Computed values

1. LuScTa2O8 (P2): MACE-MPA-0+D3(BJ) (machine-learned potential) enthalpy of formation -3.46 eV per atom
2. ZrNi5Pt3 (Imm2): SevenNet-0 (machine-learned potential) enthalpy of formation -0.34 eV per atom
3. Ta3WMo2 (P4/mmm): SOGGA (remark: doubtful: it includes the strain energy of another functional's geometry) enthalpy of formation -0.15 eV per atom
4. Hf2Te (C2/m): GGA-PBEsol enthalpy of formation -0.54 eV per atom